Simulation summary

gaseous Te(iPr)⁺, triplet, cation of: isopropyltellurium
functional: ωB97X-D3(BJ)
Hirshfeld charge on the Te atom: 0.75 e
Hirshfeld charge on the isopropyl ligand: 0.25 e
Hirshfeld spin population on the Te atom: 1.86
Hirshfeld spin population on the isopropyl ligand: 0.14

a-In–Ga–Zn–O with cation ratio In:Ga:Zn = 5:1:3, O atom (bonded to 2 In and 2 Zn; 2.82 Å from the defect) at interstitial H (charge -1; as H on metal; nearest metals Zn at 1.6 Å, Zn at 1.7 Å, Zn at 2.9 Å, In at 2.9 Å and Ga at 3.0 Å)
functional: r2SCAN
remark: such values missed their lab check; a learned potential made the glass; usually not the lowest form at this charge
quadrupole coupling C_Q of ¹⁷O: -2.26 MHz
field-gradient asymmetry η: 0.77

amorphous InGaZnO4 (cooled at 270 K/ps), Zn atom (bonded to 5 O at 1.95 to 2.31 Å), defect-free, quenched sample 7
functional: r²SCAN with semicore states
remark: such values missed their lab check; a learned potential made the glass
quadrupole coupling C_Q of ⁶⁷Zn: -14.4 MHz

stack of α-In2Se3-type In2S3 (fourfold side up), α-In2Se3-type In2S3 (fourfold side up) and α-In2Se3-type In2S3 (fourfold side down) (bottom to top) in AcBbA BaCcB CaAbC stacking, registry given bottom first, anions in caps
functional: rev-vdW-DF2
remark: not checked against measurements; rough, as the gap is nearly or fully closed
spacing between the facing atomic planes of layers 1 and 2 (from the bottom): 2.974 Å
spacing between the facing atomic planes of layers 2 and 3 (from the bottom): 2.954 Å